Computed values

Ca2PtGa12 (P4/mmm); r2SCAN; density of states at the Fermi level with spin-orbit coupling 0.25 per eV per atom
Hf2VZn (P4/mmm); r2SCAN; density of states at the Fermi level with spin-orbit coupling 0.36 per eV per atom; atomisation energy per atom including spin-orbit effects 4.70 eV atom⁻¹
Ni7SnSb2 (nickel tin antimonide) (I4/mmm, #139); r2SCAN; density of states at the Fermi level with spin-orbit coupling 0.31 per eV per atom
Ca3Ir2B (C2/c); r2SCAN; density of states at the Fermi level with spin-orbit coupling 0.39 per eV per atom; atomisation energy per atom including spin-orbit effects 4.70 eV atom⁻¹
Ir2ZnGa (P4/mmm); r2SCAN; density of states at the Fermi level with spin-orbit coupling 0.24 per eV per atom
Mg2Cu6Sb5 (magnesium copper antimonide) (I4/mmm, #139); r2SCAN; density of states at the Fermi level with spin-orbit coupling 0.42 per eV per atom
LaAu12Al6 (R-3m); r2SCAN; density of states at the Fermi level with spin-orbit coupling 0.24 per eV per atom
In2GaBi intermetallic (P21/m, #11); r²SCAN+rVV10; density of states at the Fermi level with spin-orbit coupling 0.48 per eV per atom
WNi intermetallic (P21/m, #11); r2SCAN; density of states at the Fermi level with spin-orbit coupling 0.83 per eV per atom; atomisation energy per atom including spin-orbit effects 6.01 eV atom⁻¹
InSnSb (indium tin antimonide) (P3m1, #156); r²SCAN+rVV10; density of states at the Fermi level with spin-orbit coupling 0.36 per eV per atom
Ta2NbMn (P4/mmm); r2SCAN; density of states at the Fermi level with spin-orbit coupling 0.66 per eV per atom; atomisation energy per atom including spin-orbit effects 6.16 eV atom⁻¹
Mg2Ir5B2As (P4/mbm); r2SCAN; density of states at the Fermi level with spin-orbit coupling 0.26 per eV per atom
AmIrH6 (americium iridium hydride) (R-3m, #166); r2SCAN; density of states at the Fermi level with spin-orbit coupling 0.64 per eV per atom
Hf2Pd2Ga3 intermetallic (C2/m, #12); r2SCAN; density of states at the Fermi level with spin-orbit coupling 0.33 per eV per atom
Fe2Sb (iron antimonide) (P4/nmm, #129); r2SCAN; density of states at the Fermi level with spin-orbit coupling 0.40 per eV per atom
ScHfS3 (scandium hafnium sulfide) (P21/m, #11); r2SCAN; density of states at the Fermi level with spin-orbit coupling 0.54 per eV per atom; atomisation energy per atom including spin-orbit effects 5.69 eV atom⁻¹
ordered RbHg1.5Zn0.5F6 (R-3m, #166); r2SCAN; density of states at the Fermi level with spin-orbit coupling 0.27 per eV per atom
Sc3Hf3TiN8 (scandium hafnium titanium nitride) (R-3m, #166); r2SCAN; density of states at the Fermi level with spin-orbit coupling 0.11 per eV per atom; atomisation energy per atom including spin-orbit effects 6.84 eV atom⁻¹
Ba4Ir3Ag intermetallic (Pm, #6); r2SCAN; density of states at the Fermi level with spin-orbit coupling 0.21 per eV per atom
Hf2GeAs (R-3m, #166); r2SCAN; density of states at the Fermi level with spin-orbit coupling 0.39 per eV per atom
Ag3IrCl6F2 (C2/m, #12); r2SCAN; density of states at the Fermi level with spin-orbit coupling 0.59 per eV per atom
Mo2IrPt (Pmm2); r2SCAN; density of states at the Fermi level with spin-orbit coupling 0.52 per eV per atom
La8IrPt2C (lanthanum iridium platinum carbide) (P2/m, #10); r2SCAN; density of states at the Fermi level with spin-orbit coupling 0.96 per eV per atom; atomisation energy per atom including spin-orbit effects 5.19 eV atom⁻¹
MnNi14Sb (P4/mmm); r2SCAN; density of states at the Fermi level with spin-orbit coupling 1.16 per eV per atom